r2SCAN with HSE06 band edges predicts that an Au monovacancy in orthorhombic Au₂O₃ in Fdd2 (remark: further charges may be stable) has a transition level above valence band (+1/0) of 0.94 eV, a transition level below conduction band (+1/0) of 1.57 eV, a transition level above valence band (0/-1) of 1.47 eV, a transition level below conduction band (0/-1) of 1.05 eV, a transition level above valence band (-1/-2) of 1.90 eV and a transition level below conduction band (-1/-2) of 0.62 eV. r2SCAN with HSE06 band edges predicts that antisite S on the Zn sublattice in orthorhombic ZnDy₂S₄ in Pnma (remark: 4f levels left out) has a transition level above valence band (-1/-2) of 1.37 eV and a transition level below conduction band (-1/-2) of 1.95 eV. r2SCAN+rVV10 with HSE06 band edges gives a Cl monovacancy in orthorhombic GaTeCl in Pnnm a unpaired electrons (charge +1) of 0.00, a unpaired electrons (charge 0) of 1 and a unpaired electrons (charge -1) of 0.00. r²SCAN predicts that the (131) surface of Fe3Pd2Pt in Cmmm (ending in Fe3Pd2Pt over Fe3Pd2Pt) has a tensile surface stress averaged over directions of 1.3 N/m. HSE predicts that Li substituting for Mg in tetragonal CuMgAs in P4/nmm has a transition level above valence band (0/-1) of 0.00 eV and a transition level below conduction band (0/-1) of 0.23 eV. HSE gives a pair made of an O interstitial and F substituting for O in monoclinic ordered Hf₀.₅Zr₀.₅O₂ in Pc (alloy with ordered site occupancy) (remark: the host may rearrange around F_O–O_i(+1)) a net spin moment (charge +1) of 0 μB. r²SCAN gives the (010) face of monoclinic Ba₅Ru₂O₁₁ in C2/c (top layer Ba (out of Ba₃Ru₂), then O, 4 O, Ba₂Ru₂ (out of Ba₃Ru₂) and 2 O) a moment within spheres of topmost atoms (Ru) of 1.37 μB. r2SCAN with HSE06 band edges predicts that N on O's site in Sr3Ge2B6O16 in P-1 (site 2i at 0.29 0.96 0.69) has a transition level above valence band (+1/0) of 1.25 eV, a transition level below conduction band (+1/0) of 5.36 eV, a transition level above valence band (0/-1) of 2.47 eV and a transition level below conduction band (0/-1) of 4.14 eV. HSE predicts that the (010) face of triclinic GeAs₂O₇ in P1̄ (top layer half a layer of Ge, then O, from the bulk band edges) has an electron affinity of 5.24 eV. r²SCAN gives a self-trapped hole in Hf2ON2 in P1 a trapping energy of 0.25 eV, a level above valence band of 0.69 eV and a distortion energy of 0.44 eV. HSE predicts that interstitial H in In2O3 in Pbcn has a transition level above valence band (+1/0) of 2.46 eV and a transition level below conduction band (+1/0) of 0.01 eV. HSE06 on a learned potential's paths predicts that Sc migration by the interstitial mechanism in Mn2Sc2O7 in Fd-3m (charge: 3, path: the easiest) has a migration barrier of 1.34 eV. HSE predicts that the (101) face of tetragonal GaBe₂CuSe₄ in I4̄2m (top layer half a layer of Cu, then Se, from the bulk band edges) has an ionization energy of 5.80 eV. r2SCAN+rVV10 with HSE06 band edges predicts that F on Se's site in RbAgSe4 in P212121 (site 4a at 0.19 0.86 0.1) (remark: further charges may be stable) has a unpaired electrons (charge +1) of 0.00, a unpaired electrons (charge 0) of 1 and a unpaired electrons (charge -1) of 0.00. r2SCAN+rVV10 predicts that the (010) face of monoclinic Bi₂LaBaS₆ in P2₁/c (top layer 2 S, then LaBi, from the bulk band edges) has an electron affinity of 4.08 eV. r²SCAN predicts that hole self-trapping in Al₂BaGe₂O₈ feldspar has a trapping energy of 0.93 eV, a level above valence band of 2.35 eV, a distortion energy of 1.42 eV and a hopping barrier of 0.29 eV. HSE gives the (210) face of cubic HfSr₆O₈ in Fm3̄m (top layer O, then Sr₂HfO₂, from the bulk band edges) an electron affinity of 0.43 eV. r2SCAN with HSE06 band edges gives antisite S on the Ge sublattice in tetragonal GeS₂ in I4̄2d (growth conditions most conducive to defect formation) a formation energy with Fermi level in mid gap of 2.42 eV. r²SCAN gives a neutral Zn monovacancy in orthorhombic ordered Mg₀.₅Zn₀.₅O in Pmc2₁ (Zn-rich limit) a defect formation energy of 6.72 eV. r2SCAN+rVV10 with HSE06 band edges predicts that N substituting for S in orthorhombic Cd₃TeS₂ in Fdd2 (8a site (0, 0, 0.64), most favorable growth conditions for the defect) (remark: further charges may be stable) has a formation energy with Fermi level in mid gap of 2.74 eV. r2SCAN+rVV10 gives tetragonal CoSrGe in P4/nmm a nearest neighbours (Co–Ge) of 2.37 Å and a nearest neighbours (Sr–Ge) of 3.19 Å. r2SCAN with HSE06 band edges gives Al on Zn's site in MgZn3O4 in Pmn21 (site 2a at 0 0.83 0.5) a transition level above valence band (+1/0) of 3.15 eV and a transition level below conduction band (+1/0) of 0.06 eV. r2SCAN with HSE06 band edges gives a Ba monovacancy in monoclinic Mo₃BaO₁₀ in P2₁/c (growth conditions most conducive to defect formation) a formation energy with Fermi level at valence band top (charge +4) of -2.02 eV, a formation energy with Fermi level at valence band top (charge +3) of -1.52 eV, a formation energy with Fermi level at valence band top (charge +2) of -0.24 eV, a formation energy with Fermi level at valence band top (charge +1) of 1.77 eV, a formation energy with Fermi level at valence band top (charge 0) of 3.71 eV and a formation energy with Fermi level at valence band top (charge -2) of 6.58 eV. HSE predicts that the (021) face of triclinic AlPSe₃S in P1 (top layer SeS, then AlP, from the bulk band edges) has an electron affinity of 4.88 eV.